Calculated properties

When KLi₂PO₃S (Cm) is calculated with GGA-PBEsol, the energy of formation is -2.01 eV/atom. We ran MS-B86bl on L12 TiCo₃ (remark: doubtful) and found that its density of states within about 0.2 eV of the Fermi level is 0.833 states/eV per atom, its mean Fermi velocity is 2.720 10⁵ m/s, its spin polarisation near the Fermi level is -92.24 % and its largest spin moment on one atom is 1.213 μB. When RbKCl2F2 (Cmcm) is calculated with GGA-PBEsol, the mean electron mass is 1.42 m_e. When MgY₂ZrN₄ (I-42m) is calculated with PBE0, the lowest optical phonon at the zone centre (negative if imaginary) is 178.0 cm⁻¹. When TaVC₂ (P4/mmm) is calculated with HSE, the theoretical band gap is 0.00 eV. We ran r2SCAN+D4+SOC on Cd₂HgSeTe₂ (Imm2) and found that its volume is 32.7 Å³/atom. When ordered KI₀.₂₅Cl₀.₂₅Br₀.₅ (I-4) (+2.25% biaxial strain parallel to (001)) is calculated with GGA-PBEsol, the static permittivity is 3.6. When Y6As2PSb3 (C2/m) is calculated with GGA-PBEsol, the bulk modulus is 75 GPa. We ran DD-RSH-CAM+SOC on SrBi₂O₆ (P-31m) (+3% biaxial strain parallel to (10-10)) and found that its theoretical band gap is 4.12 eV. Experiment gives unstrained SrBi2O6 (PbSb2O6 type, P-31m) a band gap of 1.93 eV. We ran MACE-MPA-0+D3(BJ) (machine-learned potential) on MgHg₂Zn₃O₆ (P3m1) and found that its volume is 13.7 Å³/atom. We ran DFT-LDA on SnGe3C2 (P3m1) (at 5 GPa) and found that its volume is 15.4 Å³/atom. We ran r²SCAN on LaMnFeSn2 (I-4m2) (remark: not the ground state; without LO-TO splitting) and found that its top optical phonon is 205 cm-1. When BaWF₆ (Fm-3m) is calculated with DFT-LDA, the lowest optical phonon at the zone centre (negative if imaginary) is -33.63 cm⁻¹. When K₂LaBiSe₄ (P2/m) is calculated with r²SCAN, the density is 4.886 g/cm³, the mean distance to the nearest neighbour is 3.075 Å, the lattice constant a is 7.551 Å, the lattice constant b is 4.367 Å, the lattice constant c is 8.051 Å and the β of the conventional cell is 108.3 °. When TaNb₂N₃ (P4/mmm) is calculated with GGA-PBEsol, the lattice constant a is 4.189 Å, the lattice constant c is 4.277 Å, the density is 9.044 g/cm³ and the mean distance to the nearest neighbour is 2.095 Å. We ran GGA-PBEsol on Sc₃Os₂Au (P4/mmm) and found that its density of states within about 0.4 eV of the Fermi level is 0.447 states/eV per atom and its highest zone-centre vibration of the computed cell is 334.7 cm⁻¹.